Task: estimate the r2SCAN+rVV10 result for ordered ZnSnSb₀.₅As₁.₅ in C2.
Answer: linear pressure coefficient of E_g 70.2 meV/GPa, computed band gap volume deformation potential -4.25 eV, computed a_V (lowest direct gap) -4.25 eV and hydrostatic bulk modulus 60.5 GPa

Task: estimate the r2SCAN+rVV10 result for CdAs₂ in Pna2₁.
Answer: linear pressure coefficient of E_g 58.0 meV/GPa, computed band gap volume deformation potential -3.05 eV, computed a_V (lowest direct gap) -2.67 eV and hydrostatic bulk modulus 52.6 GPa

Task: estimate the r2SCAN+rVV10 result for SnAlBrCl₄ in C2/m.
Answer: linear pressure coefficient of E_g 11.6 meV/GPa, computed band gap volume deformation potential -0.13 eV, computed a_V (lowest direct gap) -0.24 eV and hydrostatic bulk modulus 11.6 GPa

Q: What does r2SCAN+U give for Co₂Ba₂ClF₇ in P2₁/m?
A: The linear pressure coefficient of E_g is -22.2 meV/GPa, the computed band gap volume deformation potential is 1.40 eV, the computed a_V (lowest direct gap) is 1.04 eV, the volume dependence of the magnetic moment, ∂ln m/∂ln V is 0.02 and the hydrostatic bulk modulus is 63.2 GPa.

Task: estimate the r2SCAN+rVV10 result for HfK₂Br₂Cl₄ in C2/m.
Answer: linear pressure coefficient of E_g -88.5 meV/GPa, computed band gap volume deformation potential 1.42 eV, computed a_V (lowest direct gap) 1.44 eV and hydrostatic bulk modulus 16.0 GPa

Q: What does r2SCAN+rVV10 give for Ge₃TeSe₂ in Cmc2₁?
A: The linear pressure coefficient of E_g is -283 meV/GPa, the computed band gap volume deformation potential is 4.12 eV, the computed a_V (lowest direct gap) is 3.13 eV and the hydrostatic bulk modulus is 14.6 GPa.

Task: estimate the r²SCAN result for AlAgLa₂S₅ in Cmc2₁.
Answer: linear pressure coefficient of E_g -22.4 meV/GPa, computed band gap volume deformation potential 1.43 eV, computed a_V (lowest direct gap) 1.16 eV and hydrostatic bulk modulus 64.1 GPa

Q: What does r²SCAN give for Al₇Sr₆O₁₆F in I4̄2d?
A: The linear pressure coefficient of E_g is 19.5 meV/GPa, the computed band gap volume deformation potential is -2.08 eV, the computed a_V (lowest direct gap) is -2.08 eV and the hydrostatic bulk modulus is 106 GPa.